Relaxed structures from a DFT study of cyclo[CH2CH2CH2CH2CH] adsorbed on Al/Ru-terminated RuAl(110)

They can include metastable forms and reference structures, such as a clean host or a free molecule. Learned potentials proposed many of the starting structures, and made any amorphous part.

A slab (Al32C5H9Ru32), relaxed in rev-vdW-DF2 with the first 32 atoms held:
78
Lattice="10.3674 0 0 -3.4558 9.7744 0 0 0 25" pbc="T T F"
Ru 0.864 1.222 6
Al 3.456 1.222 6
Ru 6.048 1.222 6
Al 8.639 1.222 6
Al 0 3.665 6
Ru 2.592 3.665 6
Al 5.184 3.665 6
Ru 7.776 3.665 6
Ru -0.864 6.109 6
Al 1.728 6.109 6
Ru 4.32 6.109 6
Al 6.912 6.109 6
Al -1.728 8.553 6
Ru 0.864 8.553 6
Al 3.456 8.553 6
Ru 6.048 8.553 6
Al 0 0 8.116
Ru 2.592 0 8.116
Al 5.184 0 8.116
Ru 7.776 0 8.116
Ru -0.864 2.444 8.116
Al 1.728 2.444 8.116
Ru 4.32 2.444 8.116
Al 6.912 2.444 8.116
Al -1.728 4.887 8.116
Ru 0.864 4.887 8.116
Al 3.456 4.887 8.116
Ru 6.048 4.887 8.116
Ru -2.592 7.331 8.116
Al 0 7.331 8.116
Ru 2.592 7.331 8.116
Al 5.184 7.331 8.116
Ru 0.873 1.213 10.2
Ru 6.047 1.227 10.213
Al 8.646 1.23 10.207
Al 5.175 3.642 10.244
Al -0.011 3.663 10.21
Ru 2.593 3.67 10.206
Ru 7.764 3.668 10.208
Ru -0.866 6.111 10.208
Al 1.73 6.12 10.208
Ru 4.33 6.105 10.199
Al 6.913 6.112 10.226
Al 3.454 8.544 10.208
Al -1.727 8.558 10.234
Ru 0.849 8.555 10.198
Ru 6.045 8.556 10.215
Al 3.464 1.236 10.258
Al 1.794 9.73 12.249
Al 6.906 2.439 12.329
Ru 9.486 2.448 12.304
Al 1.68 2.484 12.259
Ru 0.84 4.918 12.286
Al 3.441 4.869 12.293
Ru 6.027 4.879 12.306
Al 8.615 4.896 12.341
Ru 2.602 7.304 12.304
Al 5.186 7.318 12.347
Ru 7.768 7.338 12.307
Al -0.013 7.368 12.332
Ru 4.367 9.768 12.286
Al 0.052 0.017 12.356
Ru 2.627 0.052 12.399
Ru 4.344 2.359 12.571
H 4.115 3.245 14.122
C 3.789 0.966 14.218
H 2.74 0.445 14.251
H 1.927 9.197 14.603
C 3.685 2.342 14.832
H 2.659 2.691 15.019
C 4.771 0.183 15.127
H 6.419 1.59 15.14
C 5.616 1.252 15.818
H 0.713 9.399 15.868
C 4.615 2.386 16.058
H 5.088 3.369 16.202
H 6.09 0.893 16.741
H 4.004 2.171 16.951

A slab (Al32C5H9Ru32), relaxed in rev-vdW-DF2 with the first 32 atoms held:
78
Lattice="10.3674 0 0 -3.4558 9.7744 0 0 0 25" pbc="T T F"
Ru 0.864 1.222 6
Al 3.456 1.222 6
Ru 6.048 1.222 6
Al 8.639 1.222 6
Al 0 3.665 6
Ru 2.592 3.665 6
Al 5.184 3.665 6
Ru 7.776 3.665 6
Ru -0.864 6.109 6
Al 1.728 6.109 6
Ru 4.32 6.109 6
Al 6.912 6.109 6
Al -1.728 8.553 6
Ru 0.864 8.553 6
Al 3.456 8.553 6
Ru 6.048 8.553 6
Al 0 0 8.116
Ru 2.592 0 8.116
Al 5.184 0 8.116
Ru 7.776 0 8.116
Ru -0.864 2.444 8.116
Al 1.728 2.444 8.116
Ru 4.32 2.444 8.116
Al 6.912 2.444 8.116
Al -1.728 4.887 8.116
Ru 0.864 4.887 8.116
Al 3.456 4.887 8.116
Ru 6.048 4.887 8.116
Ru -2.592 7.331 8.116
Al 0 7.331 8.116
Ru 2.592 7.331 8.116
Al 5.184 7.331 8.116
Ru 0.867 1.221 10.208
Al 3.46 1.224 10.233
Ru 6.036 1.226 10.199
Al 8.641 1.209 10.209
Al 0.011 3.671 10.208
Ru 2.6 3.652 10.198
Ru 7.78 3.667 10.205
Ru -0.87 6.118 10.199
Al 1.721 6.103 10.208
Ru 4.326 6.11 10.213
Al 6.893 6.092 10.244
Ru 6.055 8.542 10.208
Al -1.725 8.554 10.226
Ru 0.869 8.551 10.215
Al 3.463 8.56 10.207
Al 5.196 3.678 10.259
Ru -0.827 2.429 12.285
Al 1.767 2.443 12.333
Al 6.965 2.409 12.255
Ru 0.837 4.888 12.305
Al 3.393 4.933 12.251
Al 8.631 4.867 12.291
Al -0.012 7.328 12.347
Al 5.183 7.322 12.331
Ru 7.776 7.306 12.306
Ru 2.572 7.371 12.286
Al -3.437 9.753 12.341
Ru -0.853 9.769 12.308
Ru 4.331 9.759 12.304
Al 5.184 0.053 12.356
Ru 4.356 2.493 12.399
Ru 5.962 4.879 12.571
H 6.885 4.938 14.122
H 4.69 2.719 14.246
C 4.844 3.883 14.217
H 2.876 4.9 14.616
C 6.183 4.223 14.826
H 6.851 3.365 14.993
C 3.791 4.553 15.135
H 4.604 6.561 15.173
C 4.538 5.685 15.84
H 3.452 3.796 15.867
C 5.931 5.093 16.07
H 6.713 5.85 16.229
H 4.048 6.009 16.769
H 5.922 4.427 16.949

A slab (Al32C5H9Ru32), relaxed in rev-vdW-DF2 with the first 32 atoms held:
78
Lattice="10.3674 0 0 -3.4558 9.7744 0 0 0 25" pbc="T T F"
Ru 0.864 1.222 6
Al 3.456 1.222 6
Ru 6.048 1.222 6
Al 8.639 1.222 6
Al 0 3.665 6
Ru 2.592 3.665 6
Al 5.184 3.665 6
Ru 7.776 3.665 6
Ru -0.864 6.109 6
Al 1.728 6.109 6
Ru 4.32 6.109 6
Al 6.912 6.109 6
Al -1.728 8.553 6
Ru 0.864 8.553 6
Al 3.456 8.553 6
Ru 6.048 8.553 6
Al 0 0 8.116
Ru 2.592 0 8.116
Al 5.184 0 8.116
Ru 7.776 0 8.116
Ru -0.864 2.444 8.116
Al 1.728 2.444 8.116
Ru 4.32 2.444 8.116
Al 6.912 2.444 8.116
Al -1.728 4.887 8.116
Ru 0.864 4.887 8.116
Al 3.456 4.887 8.116
Ru 6.048 4.887 8.116
Ru -2.592 7.331 8.116
Al 0 7.331 8.116
Ru 2.592 7.331 8.116
Al 5.184 7.331 8.116
Ru 0.878 1.216 10.204
Al 3.455 1.222 10.233
Ru 6.05 1.222 10.205
Al 8.645 1.232 10.209
Al -0.005 3.655 10.215
Ru 2.589 3.669 10.209
Al 5.179 3.663 10.218
Ru 7.763 3.669 10.2
Ru -0.872 6.106 10.212
Al 1.732 6.116 10.207
Ru 4.329 6.106 10.201
Al 6.923 6.134 10.24
Al 3.447 8.546 10.209
Ru 0.852 8.56 10.2
Ru 6.047 8.551 10.216
Al -1.737 8.538 10.262
Ru 7.742 0.008 12.286
Al 10.327 0.013 12.28
Al 1.724 2.437 12.337
Al 6.913 2.449 12.34
Ru 9.498 2.442 12.311
Ru 4.328 2.458 12.305
Al -1.696 4.877 12.301
Ru 0.892 4.881 12.291
Al 3.479 4.892 12.34
Ru 6.065 4.885 12.287
Al 0.004 7.315 12.279
Ru 2.593 7.326 12.303
Al 5.171 7.335 12.309
Al 1.706 9.771 12.324
Ru 2.589 0.007 12.351
Ru -2.597 7.354 12.602
H 7.663 6.344 14.104
H -0.526 9.729 14.286
C -2.549 8.615 14.401
H 6.97 9.294 14.582
H 0.168 7.496 14.837
C 7.602 7.239 14.944
C -1.24 9.159 14.978
H 6.592 7.053 15.333
C -0.512 7.947 15.582
H 1.987 0.146 15.745
H -1.286 5.91 15.922
C -1.628 6.956 15.941
H 0.113 8.22 16.444
H -2.018 7.159 16.953

A slab (Al32C5H9Ru32), relaxed in rev-vdW-DF2 with the first 32 atoms held:
78
Lattice="10.3674 0 0 -3.4558 9.7744 0 0 0 25" pbc="T T F"
Ru 0.864 1.222 6
Al 3.456 1.222 6
Ru 6.048 1.222 6
Al 8.639 1.222 6
Al 0 3.665 6
Ru 2.592 3.665 6
Al 5.184 3.665 6
Ru 7.776 3.665 6
Ru -0.864 6.109 6
Al 1.728 6.109 6
Ru 4.32 6.109 6
Al 6.912 6.109 6
Al -1.728 8.553 6
Ru 0.864 8.553 6
Al 3.456 8.553 6
Ru 6.048 8.553 6
Al 0 0 8.116
Ru 2.592 0 8.116
Al 5.184 0 8.116
Ru 7.776 0 8.116
Ru -0.864 2.444 8.116
Al 1.728 2.444 8.116
Ru 4.32 2.444 8.116
Al 6.912 2.444 8.116
Al -1.728 4.887 8.116
Ru 0.864 4.887 8.116
Al 3.456 4.887 8.116
Ru 6.048 4.887 8.116
Ru -2.592 7.331 8.116
Al 0 7.331 8.116
Ru 2.592 7.331 8.116
Al 5.184 7.331 8.116
Ru 0.871 1.226 10.212
Al 3.444 1.197 10.24
Ru 6.038 1.225 10.2
Al 8.634 1.215 10.207
Al 0.005 3.677 10.215
Ru 2.604 3.663 10.2
Al 5.188 3.669 10.218
Ru 7.778 3.662 10.209
Ru -0.879 6.115 10.204
Al 1.722 6.099 10.21
Ru 4.317 6.109 10.205
Al 6.912 6.109 10.234
Ru 6.06 8.546 10.2
Ru 0.864 8.554 10.216
Al 3.464 8.56 10.209
Al -1.719 8.569 10.262
Al -0.005 0.017 12.279
Ru 7.774 0.005 12.303
Ru 4.302 2.447 12.286
Al 6.888 2.439 12.34
Al 1.695 2.456 12.3
Ru 9.475 2.451 12.291
Al -1.725 4.896 12.337
Ru 0.868 4.89 12.312
Al 3.453 4.882 12.34
Ru 6.038 4.873 12.306
Al 0.039 7.32 12.28
Ru 2.625 7.323 12.286
Al 5.206 7.335 12.325
Al 1.74 9.772 12.309
Ru -2.589 7.327 12.35
Ru -0.859 9.754 12.6
H 2.708 0.995 14.098
H 7.439 7.392 14.285
C -0.903 8.5 14.401
H -0.056 7.82 14.583
H 6.742 9.618 14.845
C 2.77 0.102 14.94
C -2.214 7.958 14.979
H 3.78 0.289 15.328
C -2.939 9.17 15.585
H -1.986 7.194 15.743
C 1.633 0.389 15.938
H 1.291 1.435 15.915
H 6.811 8.897 16.452
H 2.025 0.188 16.949

A slab (Al32C5H9Ru32), relaxed in rev-vdW-DF2 with the first 32 atoms held:
78
Lattice="10.3674 0 0 -3.4558 9.7744 0 0 0 25" pbc="T T F"
Ru 0.864 1.222 6
Al 3.456 1.222 6
Ru 6.048 1.222 6
Al 8.639 1.222 6
Al 0 3.665 6
Ru 2.592 3.665 6
Al 5.184 3.665 6
Ru 7.776 3.665 6
Ru -0.864 6.109 6
Al 1.728 6.109 6
Ru 4.32 6.109 6
Al 6.912 6.109 6
Al -1.728 8.553 6
Ru 0.864 8.553 6
Al 3.456 8.553 6
Ru 6.048 8.553 6
Al 0 0 8.116
Ru 2.592 0 8.116
Al 5.184 0 8.116
Ru 7.776 0 8.116
Ru -0.864 2.444 8.116
Al 1.728 2.444 8.116
Ru 4.32 2.444 8.116
Al 6.912 2.444 8.116
Al -1.728 4.887 8.116
Ru 0.864 4.887 8.116
Al 3.456 4.887 8.116
Ru 6.048 4.887 8.116
Ru -2.592 7.331 8.116
Al 0 7.331 8.116
Ru 2.592 7.331 8.116
Al 5.184 7.331 8.116
Ru 0.85 1.225 10.198
Al 3.454 1.215 10.209
Ru 6.046 1.226 10.214
Al 8.641 1.227 10.232
Ru 2.59 3.672 10.214
Al 5.188 3.674 10.209
Ru 7.783 3.657 10.201
Ru -0.864 6.113 10.204
Al 1.718 6.086 10.242
Ru 4.308 6.112 10.208
Al 6.9 6.106 10.21
Al -1.726 8.563 10.209
Ru 0.874 8.55 10.198
Al 3.457 8.556 10.225
Ru 6.046 8.554 10.207
Al 0.006 3.679 10.258
Al -0.011 0.029 12.328
Ru 7.77 0.011 12.307
Al 1.796 2.399 12.252
Ru 4.367 2.435 12.291
Al 3.455 4.881 12.333
Ru 6.034 4.894 12.304
Al 8.597 4.924 12.264
Al -0.016 7.315 12.29
Ru 2.572 7.322 12.302
Al 5.158 7.342 12.34
Ru 7.752 7.356 12.286
Ru -0.854 9.748 12.302
Al 1.732 9.76 12.347
Ru -0.822 2.489 12.4
Al 6.965 2.464 12.356
Ru 0.887 4.814 12.551
C 0.367 3.384 14.2
H 0.659 5.68 14.154
H -0.693 2.896 14.268
H 2.355 2.549 14.722
C 0.294 4.761 14.838
C 1.317 2.55 15.109
H -0.734 5.07 15.086
H 0.996 1.499 15.162
H 2.252 5.082 15.731
C 1.249 4.753 16.048
C 1.285 3.278 16.459
H 0.907 5.431 16.843
H 0.365 3.013 17.007
H 2.143 3.027 17.101
